{"formula": "Sr3GaAlGe2", "sg": "Imm2", "xc": "r²SCAN", "colour CIELAB (L*)": 72, "colour CIELAB (a*)": -1, "colour CIELAB (b*)": -3, "colour CIELAB (C*)": 3}
{"formula": "Cs2NpSe3", "sg": "C2/m", "case": "237Np Mössbauer spectrum", "xc": "r2SCAN+rVV10", "isomer shift against NpAl2 (Np) [mm/s]": 3}